[r²SCAN-D4//ωB97X-D3(BJ)] the gas-phase dissociative ionization e⁻ + n-C3F7I → C2F5 + CF2I⁺ + 2 e⁻, parent molecule: heptafluoro-1-iodopropane: thermodynamic threshold (T = 0 K) = 11.49 eV
[PBE0-D3(BJ)//ωB97X-D3(BJ)] gas-phase ion-pair formation e⁻ + SiF(OEt) → Si(OEt)⁺ + F⁻ + e⁻ (remark: not checked against measurements): thermodynamic threshold (T = 0 K) = 9.29 eV
[CCSD(T)//ωB97X-D3(BJ)] e + CuCl(NH2) → NH2 + CuCl+ + 2e (dissociative ionization, gas phase) (remark: not checked against measurements): thermodynamic threshold (T = 0 K) = 12.44 eV
[ωB97M-V//ωB97X-D3(BJ)] gas-phase dissociative electron attachment e⁻ + CuCl(CNMe) → Cu(CNMe)⁻ (as loosely held pieces) + Cl, CNMe: methyl isocyanide (remark: not checked against measurements): thermodynamic threshold (T = 0 K) = 4.37 eV
[r²SCAN-D4//ωB97X-D3(BJ)] the gas-phase dissociative electron attachment e⁻ + SiH3Et → SiH2Et + H⁻ (remark: not checked against measurements): thermodynamic threshold (T = 0 K) = 3.06 eV
[CCSD(T)//ωB97X-D3(BJ)] gas-phase dissociative electron attachment e⁻ + In(MeCp) → In⁻ + MeCp (remark: not checked against measurements; an atom's spin-orbit lowering may be too small): thermodynamic threshold (T = 0 K) = 2.84 eV
[r²SCAN-D4//ωB97X-D3(BJ)] the gas-phase dissociative electron attachment e⁻ + HfI(NMe2)3 → HfI(NMe2)2 + NMe2⁻ (remark: not checked against measurements): thermodynamic threshold (T = 0 K) = 3.63 eV
[r²SCAN-D4//ωB97X-D3(BJ)] the gas-phase ion-pair formation e⁻ + VO(OH) → VO⁺ + OH⁻ + e⁻ (remark: not checked against measurements): thermodynamic threshold (T = 0 K) = 10.24 eV
[B2GP-PLYP-D3(BJ)//ωB97X-D3(BJ)] the gas-phase dissociative ionization e⁻ + Cd(OH)2 → Cd(OH)⁺ + OH + 2 e⁻ (remark: not checked against measurements): thermodynamic threshold (T = 0 K) = 11.82 eV
[r²SCAN-D4//ωB97X-D3(BJ)] the gas-phase ion-pair formation e⁻ + Hf(NMe2)2(OiPr) → Hf(NMe2)(OiPr)⁺ + NMe2⁻ + e⁻ (remark: not checked against measurements): thermodynamic threshold (T = 0 K) = 8.97 eV
[r²SCAN-D4//ωB97X-D3(BJ)] gas-phase ion-pair formation e⁻ + AlMe2(NMe2) → AlMe2⁺ + NMe2⁻ + e⁻ (remark: not checked against measurements): thermodynamic threshold (T = 0 K) = 9.64 eV
[B2GP-PLYP-D3(BJ)//ωB97X-D3(BJ)] dissociative electron attachment to gas-phase SiFCl2Br yielding SiFCl2⁻ + Br (remark: not checked against measurements): thermodynamic threshold (T = 0 K) = 1.26 eV
[ωB97M-V//ωB97X-D3(BJ)] gas-phase dissociative electron attachment e⁻ + PCl2(OSiMe3) → PCl2 + OSiMe3⁻ (remark: not checked against measurements): thermodynamic threshold (T = 0 K) = 1.57 eV
[CCSD(T)//ωB97X-D3(BJ)] the gas-phase dissociative electron attachment e⁻ + RhMeCl → RhMe + Cl⁻ (remark: not checked against measurements; a ground state's spin is unsure): thermodynamic threshold (T = 0 K) = -0.21 eV
[PBE0-D3(BJ)//ωB97X-D3(BJ)] fragmentation of a free CrBr molecule into the Cr⁻ anion and atomic bromine upon electron capture (remark: not checked against measurements; includes a large, rough spin-orbit shift): thermodynamic threshold (T = 0 K) = 2.89 eV
[r²SCAN-D4//ωB97X-D3(BJ)] gas-phase dissociative ionization e⁻ + AlH(iBu) → AlH + iBu⁺ (rearranged) + 2 e⁻ (remark: not checked against measurements): thermodynamic threshold (T = 0 K) = 8.39 eV